Formula; Space group; System; Method; Result
KSn2Cl5; I4/mcm; at 1 GPa; DFT-LDA; calculated band gap 2.53 eV
Zn2SnSiO6; P21/c; -; rigid-ion Morse (force field); lowest optical phonon frequency at Γ (imaginary shown as negative) 68.42 cm-1